Simulation summary

* LaCu4P3 (P4/mmm): DFT (PBEsol) density of states within about 0.4 eV of the Fermi level 0.329 states/eV per atom
* trigonal Li14Cu2O9 (#147): DFT (PBEsol) density of states within about 0.4 eV of the Fermi level 0.389 states/eV per atom, spin polarisation near the Fermi level -63.64 %, largest spin moment on one atom 0.524 μB
* trigonal CrHfCN (#156): MS-PBEl density of states within about 0.4 eV of the Fermi level 0.228 states/eV per atom, spin polarisation near the Fermi level 47.67 %, largest spin moment on one atom 2.741 μB
* trigonal Ti2CoNi2Si4 (#164): DFT (PBEsol) density of states within about 0.4 eV of the Fermi level 0.469 states/eV per atom
* 4H-niobium(IV) selenide, W_Nb (site 3 of 3), 1 in 12: DFT (LDA) density of states within about 0.4 eV of the Fermi level 0.714 states/eV per atom
* Hf3NbTi2C6 (C2/m), neutral Ti vacancy, 24-atom cell: DFT (r2SCAN) density of states within about 0.4 eV of the Fermi level 0.294 states/eV per atom
* cubic RuCuAl2 (#225), Ge_Al, 1 in 16: DFT (LDA) density of states within about 0.4 eV of the Fermi level 0.408 states/eV per atom
* orthorhombic WMo2VSe8 (#25), H_i^0, 24-atom cell: r2SCAN-L density of states within about 0.4 eV of the Fermi level 0.250 states/eV per atom
* monoclinic Ti4NbAl5 (#8), Si_Al (next to 6 Al, 2 Nb and 4 Ti), 1 in 15: r2SCAN+rVV10 density of states within about 0.4 eV of the Fermi level 0.699 states/eV per atom
* tetragonal Ba2MgAl3Ge4 (#115), Vac_Ge^0 (site 3 of 3), 30-atom cell: hybrid DFT (HSE06) density of states within about 0.4 eV of the Fermi level 0.268 states/eV per atom
* orthorhombic Mg7Pt2Au2 (#44), Li_Mg (next to 1 Au, 8 Mg and 3 Pt), 4.76% Li: hybrid DFT (HSE06) density of states within about 0.4 eV of the Fermi level 0.277 states/eV per atom
* orthorhombic CuSn2 (#62): r2SCAN+SOC density of states within about 0.4 eV of the Fermi level 0.377 states/eV per atom